Calculated properties

Pt (Fm-3m), free-standing 1.18 nm thick (100) film, 6 atomic layers by DFT-PBEsol (remark: not checked against measurements) → excess energy with respect to bulk at 0 K 0.358 eV atom⁻¹, excess energy normalized by the nominal surface area at 0 K 2.24 J m⁻²
rock-salt MgO with 1 Be for Mg in 16 formula units, stress-free, space group R3m, pseudocubic axes a ≤ b ≤ c, single domain at 0 K and fixed strain by DFT-PBEsol (remark: the same calculation in r2SCAN+rVV10 missed its lab check; r2SCAN+rVV10 misses the rise in permittivity seen in real (Be,Mg)O films) → lowest principal value of the static dielectric constant κ 10.2, intermediate principal static dielectric constant 10.2, maximum static dielectric eigenvalue ε_max 11.0
gas-phase dissociation MgCl(NEt2)⁺ → MgCl⁺ + NEt2 by ωB97M-V//ωB97X-D3(BJ) (remark: not checked against measurements) → ΔE_diss(0 K) 3.28 eV
GaN (gallium nitride), interstitial N (Nᵢ), charge -1, Cs symmetry, local vibrational mode: the 2nd highest of 5, mostly of atoms other than the defect's N by DFT-r2SCAN → fraction of the mode's kinetic energy on one N atom 1.45 Å from the defect N atom 0.89, fractional contribution to the mode kinetic energy from a Ga atom in the neighbourhood of the defect 0.03
amorphous InGaZnO₄, O atom (bonded to 1 In and 2 Ga; 2.97 Å from the defect) (the lower in coupling of 2 such) at an O vacancy holding one H (charge +1; as H on metal; the missing O was bonded to 2 In and 1 Ga; nearest metals Ga at 1.8 Å, In at 2.2 Å, In at 3.0 Å, Ga at 3.7 Å and Ga at 3.7 Å) by DFT-r2SCAN (remark: such values missed their lab check; a learned potential made the glass) → C_Q(¹⁷O) 5.03 MHz, EFG tensor asymmetry 0.56
gas-phase reaction SnH2(OMe2) → SnH2 + Me2O by a collision-limit estimate on r2SCAN-D4//PBE0-D3(BJ) (remark: not checked against measurements) → log₁₀ of the upper-bound high-pressure-limit rate coefficient in s⁻¹ at 200 °C 9.1, log₁₀ of the upper-bound high-pressure-limit rate coefficient in s⁻¹ at 300 °C 10.4, log₁₀ of the upper-bound high-pressure-limit rate coefficient in s⁻¹ at 400 °C 11.3
amorphous SiO₂ surface bearing 4.1 OH groups per nm², reaction O-H* + MoCl5 → O-MoCl4* + HCl at a full inhibitor layer of acetic acid (bound by AcOH + OH* → C2H3O2* + H2O; 3.4 per nm²), 1.45 nm² supercell by rev-vdW-DF2//r2SCAN+rVV10 (remark: not checked against measurements; one patch of a glass that a learned potential made; the slab has a lower form) → ETS relative to the separated reactants 1.44 eV, reaction barrier from the adsorbed state 2.43 eV, TS energy on the inhibited surface relative to that on the uninhibited surface, each at its best site 1.75 eV, reaction energy to the adsorbed products, relative to the separated reactants 0.10 eV, reaction energy from the separated reactants to the separated products 0.58 eV
wurtzite ZnO with Na on 25% of the cation sites and Ga on 25% of the cation sites, stress-free, one quasi-random Zn24Na12Ga12O48 cell, single domain by r2SCAN+rVV10 (remark: the gap is narrow, which makes responses unsure) → clamped-ion contribution to the piezoelectric constant e33 -0.45 C/m2, ionic contribution to the piezoelectric coefficient e33 1.69 C/m2, elastic stiffness coefficient C33, clamped-ion contribution 278 GPa
regular Si-O bond near the interface of monoclinic HfO2(001) on amorphous SiO2, 0.6 Å into the amorphous SiO2 from interface 1, total charge 0, reaction: Si-O + H2 → Si-H + H-O by DFT-r2SCAN (remark: one path at one site in one model; the bonds that change differ from those named; may include a change elsewhere in the stack; more than one step, with one saddle converged; only H's modes are counted, with one too many at the saddle; not checked against measurements) → forward-barrier shift from zero-point motion with hydrogen 0.222 eV, zero-point correction to the forward migration or reaction barrier for ²H 0.157 eV, zero-point energy correction to the reverse barrier for hydrogen -0.021 eV, zero-point energy correction to the reverse barrier for deuterium -0.015 eV, ZPE correction to ΔE_rxn with ordinary hydrogen (protium) 0.244 eV, ZPE correction to ΔE_rxn with D in place of H 0.172 eV
the gas-phase ligand exchange ZrCl4 + Al(CH3)3 → Zr(CH3)Cl3 + Al(CH3)2Cl by PBE0-D3(BJ)//ωB97X-D3(BJ) (remark: not checked against measurements) → H(products) − H(reactants) at 298 K 13.1 kJ/mol
Al/Ir-terminated IrAl(110) with adsorbed Ir(PF₃)₄ by optB88-vdW//rev-vdW-DF2 (remark: the same calculation in rev-vdW-DF2 missed its lab check; some starts fell apart, so it may be short-lived) → energy of formation from Ir(s), HF(g), PH₃(g) and H₂(g) -9.34 eV
vacant O site near the boundary between non-crystalline HfO₂ and non-crystalline InGa₃Zn₂O₈, 0.2 Å into the amorphous HfO2 from interface 1, total charge 0, reaction: the O vacancy + H2 → 2 H on its cations by r2SCAN+rVV10 (remark: one path at one site in one model; the products have a lower arrangement; not checked against measurements) → reverse barrier 0.86 eV